First-principles data

Compound	Case	Functional	Remark	¹³C Fermi contact term a [MHz]	Anisotropic ¹³C HFC A_aniso (A∥ = A_iso + 2A_aniso) [MHz]
4H-silicon carbide	substitutional Y on the Si site (Y(Si)), 4H polytype, charge 0, spin 1/2, on the quasi-cubic site of Si, about Cs symmetry, nucleus: C with 4 Si at 1.91 to 1.95 Å and 1 Y at 2.91 Å, 3.2 Å from the atom with the most spin	r2SCAN on HSE06 geometries	in a test radical the isotropic part was over 25% off the all-electron value	3.34	3.24